Simulation summary

When the reaction Al(HCOO)* + 2 F* → Al vacancy + AlF2(HCOO)(g) at a top Al atom (originally bonded to 5 F) on (112̄0) surface of α-AlF₃ (lateral cell area of 1.39 nm²) is calculated with HSE06-D3(BJ)//r2SCAN+rVV10 (remark: not checked against measurements), the energy to desorb the etch product is 4.41 eV.

When the reaction Zr(CH3COO)2* + 2 F* → Zr vacancy + ZrF2(CH3COO)2(g) at a top Zr atom (originally bonded to 6 F; already out on the surface, 6.4 Å from its lattice site) on fluorinated monoclinic ZrO2(-111), with 18.0 F per nm² (in a rebuilt form of the surface, 1.33 nm² cell) is calculated with HSE06-D3(BJ)//r2SCAN+rVV10 (remark: not checked against measurements; the surface has many rebuilt forms, and lower ones may exist; the surface is metastable, as it has a lower form), the energy to desorb the etch product is 3.63 eV.

When the reaction AlCl3(THF)* + 3 H* (on O) → Al vacancy holding 3 H + AlCl3(THF)(g) at a top Al atom (originally bonded to 3 O) on unmodified α-Al₂O₃(0001) surface (lateral cell area of 1.37 nm²) is calculated with r2SCAN+rVV10 (remark: not checked against measurements; a state may be metastable), the energy to desorb the etch product is 2.63 eV.

We ran HSE06-D3(BJ)//r2SCAN+rVV10 on the reaction Mn(en)* + 2 Cl* → Mn vacancy + MnCl2(en)(g) (en = ethylenediamine) at a top Mn atom (originally bonded to 5 Cl) on (101̄4) MnCl₂ surface (lateral cell area of 1.58 nm²) (remark: not checked against measurements) and found that its energy to desorb the etch product is 2.85 eV.

When the reaction Hf(OCH3)2* + 2 F* → HfF2(OCH3)2(g) at the added Hf atom (originally bonded to 6 F) on HfF4(100) with one added HfF4 unit (1.52 nm² cell) is calculated with r2SCAN+rVV10 (remark: not checked against measurements), the energy to desorb the etch product is 2.89 eV.

We ran r2SCAN+rVV10 on the reaction Sn(CF3COO)4* → Sn vacancy + Sn(CF3COO)4(g) at a top Sn atom (originally bonded to 6 F) on (001) SnF₄ surface (lateral cell area of 1.65 nm²) (remark: not checked against measurements; a state may be metastable) and found that its energy to desorb the etch product is 3.37 eV.